{"formula": "Dion–Jacobson CsBa₂Ta₃O₁₀", "xc": "r²SCAN", "bulk modulus K [GPa]": 98}
{"formula": "SrIr2O6", "sg": "Pnma", "case": "(010) surface", "xc": "r²SCAN", "work function Φ [eV]": 4.25}
{"formula": "Ti5Si3", "sg": "P63/mcm", "case": "(10-10) surface", "xc": "r²SCAN", "work function Φ [eV]": 4.59, "experiment": "Ti5Si3 (P63/mcm): work function = 3.71 eV"}
{"formula": "tetragonal Mg₂CdZnO₄", "sg": "I4̄2m", "xc": "r²SCAN", "total magnetic moment per atom [μB/atom]": 0.00}
{"formula": "Mg2Zr5O12", "sg": "P1", "xc": "a switching path (energies and Berry phases in r2SCAN)", "intrinsic coercive field [MV/cm]": 75.3}
{"formula": "cubic Mn₂CoRu", "sg": "F4̄3m", "xc": "r²SCAN", "average volume per atom [Å³/atom]": 13.2}
{"formula": "trigonal Sc₁₅In₃₂SbO₇₂", "sg": "P3", "xc": "HSE", "theoretical energy band gap [eV]": 1.84}
{"formula": "LiBaSb", "sg": "P63/mmc", "xc": "r²SCAN", "lowest E_f (antisite pair) [eV]": 2.65}
{"formula": "tetragonal Rh₅InGa₄(1 1 1) slab", "sg": "P4/mmm", "xc": "r²SCAN", "work function Φ [eV]": 4.74}
{"formula": "orthorhombic V₁₀Ge₃Si₃", "sg": "Fmm2", "xc": "r²SCAN", "density [g/cm3]": 6.35, "cohesive energy [eV/atom]": 5.06, "Fermi-level density of states [per eV per atom]": 0.48}
{"formula": "Ag2Hf(PO4)2", "sg": "P-1", "case": "no spin", "xc": "r2SCANh", "average volume per atom [Å³/atom]": 14.1}
{"formula": "monoclinic Mo₂Pd₃(4 0 1̄) slab", "sg": "C2/m", "xc": "r²SCAN", "work function Φ [eV]": 4.78}